First-principles data

Calculations on a Ga atom (bonded to 5 O; 2.68 Å from the defect) at an O vacancy holding two H (charge 0; as two H on metals; the missing O was bonded to 3 Ga; nearest metals Ga at 1.6 Å, Ga at 1.8 Å, Ga at 2.7 Å, Ga at 2.8 Å and Ga at 3.4 Å) in amorphous Ga₂O₃ with r²SCAN (remark: such values missed their lab check; a learned potential made the glass) yield a quadrupole coupling C_Q of ⁷¹Ga of 44.4 MHz and a field-gradient asymmetry η of 0.37.
With r²SCAN, we obtain for a Ga atom (bonded to 4 O at 1.79 to 1.93 Å) in non-crystalline Ga-Zn oxide of metal composition Ga:Zn = 1:2 (defect-free, melt-quenched sample 2) (remark: such values missed their lab check; a learned potential made the glass) a quadrupole coupling C_Q of ⁷¹Ga of -20.6 MHz and a field-gradient asymmetry η of 0.80.
With LAK on r2SCAN geometries, we obtain for a Ga atom (bonded to 4 O at 1.85 to 1.88 Å) (the lower in coupling of 2 such) in amorphous InGaZnO_x (In/Ga/Zn molar ratio 1/3/2) (defect-free, melt-quenched sample 7) (remark: such values missed their lab check; a learned potential made the glass) a quadrupole coupling C_Q of ⁷¹Ga of -14.7 MHz.
Calculations on a Ga atom (bonded to 4 O at 1.82 to 1.87 Å) in amorphous InGaZnO_x (In/Ga/Zn molar ratio 2/1/2) (defect-free, melt-quenched sample 2) with r²SCAN (remark: such values missed their lab check; a learned potential made the glass) yield a quadrupole coupling C_Q of ⁷¹Ga of 9.9 MHz and a field-gradient asymmetry η of 0.25.
With LAK on r2SCAN geometries, we obtain for a Ga atom (bonded to 4 O; to 5 O without the defect; 3.25 Å from the defect) at interstitial H (charge -1; as a hydroxyl; nearest metals Ga at 2.5 Å, In at 2.8 Å, Zn at 3.1 Å, Ga at 3.2 Å and Zn at 5.4 Å) in a-InGaZnO₄ at a low density of 5.24 g/cm³ (remark: such values missed their lab check; a learned potential made the glass; it may ionize in a larger cell; metals trap two of the electrons, and in HSE06 such forms are almost never as stable as charge +1; includes a lasting rearrangement of the glass; the sign means little, as η is near 1) a quadrupole coupling C_Q of ⁷¹Ga of 22.0 MHz.
Calculations on a Ga atom (bonded to 4 O at 1.81 to 1.88 Å) (the higher in coupling of 2 such) in amorphous InGaZnO_x (In/Ga/Zn molar ratio 2/2/1) (defect-free, melt-quenched sample 6) with r²SCAN (remark: such values missed their lab check; a learned potential made the glass; the sign means little, as η is near 1) yield a quadrupole coupling C_Q of ⁷¹Ga of 14.0 MHz and a field-gradient asymmetry η of 0.90.
With HSE06 on r2SCAN geometries, we obtain for a Ga atom (bonded to 5 O and 1 H; to 5 O without the defect; 2.05 Å from the defect) at interstitial H (charge -1; as H on metal; nearest metals Zn at 1.5 Å, Ga at 2.1 Å, In at 2.6 Å, In at 3.2 Å and Ga at 3.5 Å) in amorphous InGaZnO_x (In/Ga/Zn molar ratio 2/1/1) (remark: such values missed their lab check; a learned potential made the glass; usually not the lowest form at this charge) a quadrupole coupling C_Q of ⁷¹Ga of 16.6 MHz.
With HSE06 on r2SCAN geometries, we obtain for a Ga atom (neighbours O at 1.83, 1.85, 1.94 and 2.15 Å; H at 1.67 Å; nearest metal Ga at 2.90 Å; 1.64 Å from the defect) at an O vacancy holding two H (charge 0; as two H on metals; the missing O was bonded to 4 Ga; nearest metals Ga at 1.6 Å, Ga at 2.1 Å, Ga at 2.3 Å, Ga at 2.3 Å and Ga at 3.2 Å) in non-crystalline In-Ga oxide of metal composition In:Ga = 1:2 (remark: such values missed their lab check; a learned potential made the glass) a quadrupole coupling C_Q of ⁷¹Ga of -24.4 MHz and a field-gradient asymmetry η of 0.36.
Calculations on a Ga atom (bonded to 5 O at 1.85 to 2.00 Å) in non-crystalline In-Ga oxide of metal composition In:Ga = 1:1 (defect-free, melt-quenched sample 4) with r2SCAN with semicore states (remark: such values missed their lab check; a learned potential made the glass) yield a quadrupole coupling C_Q of ⁷¹Ga of -15.2 MHz.
With r²SCAN, we obtain for a Ga atom (bonded to 4 O; 3.40 Å from the defect) at interstitial H (charge +1; as a hydroxyl; nearest metals Ga at 2.6 Å, In at 2.6 Å, In at 2.6 Å, In at 3.0 Å and Zn at 3.2 Å) in amorphous InGaZnO_x (In/Ga/Zn molar ratio 3/1/1) (remark: such values missed their lab check; a learned potential made the glass) a quadrupole coupling C_Q of ⁷¹Ga of 25.4 MHz and a field-gradient asymmetry η of 0.62.
Calculations on a Ga atom (bonded to 4 O; 3.69 Å from the defect) at an O vacancy holding two H (charge 0; as two H on metals; the missing O was bonded to 1 In and 3 Ga; nearest metals Ga at 2.1 Å, Ga at 2.1 Å, In at 2.3 Å, Ga at 2.8 Å and In at 3.5 Å) in non-crystalline In-Ga oxide of metal composition In:Ga = 1:5 with HSE06 on r2SCAN geometries (remark: such values missed their lab check; a learned potential made the glass) yield a quadrupole coupling C_Q of ⁷¹Ga of 32.1 MHz.
Calculations on a Ga atom (bonded to 4 O; 2.96 Å from the defect) at interstitial H (charge -1; as a hydroxyl; nearest metals Ga at 2.5 Å, Ga at 2.6 Å, Ga at 2.9 Å, Ga at 3.0 Å and Zn at 3.2 Å) in amorphous InGaZnO_x (In/Ga/Zn molar ratio 1/2/1) with LAK on r2SCAN geometries (remark: such values missed their lab check; a learned potential made the glass; metals trap two of the electrons, and in HSE06 such forms are almost never as stable as charge +1) yield a quadrupole coupling C_Q of ⁷¹Ga of 18.5 MHz.